Computed values

Crystal & Symmetry & Functional & Remark & Energy of mixing ΔE_mix (reference states: Pt₄GeSi₃ and Pd₄GeSi₃, both in space group Pm) [meV per atom] \\
\hline
Pt₂Pd₂GeSi₃ & Pm, no. 6 & r²SCAN & doubtful: it includes the strain energy of another functional's geometry & -10.27 \\
PtPd₃GeSi₃ & Pm, no. 6 & GGA-PBE & - & -7.730 \\